DFT results

Calculations on an Al_Mn center in HMnNiO3 (Cmc21) (sublattice concentration 1/4) with GW (G0W0 from r2SCAN) yield a theoretical widest gap near the Fermi level of 3.450 eV and a theoretical gap between filled and empty levels of 3.450 eV. Calculations on a 2D sheet of YInI6 (C2) (N = 2 layers) with MS1 yield an electron affinity of 4.51 eV.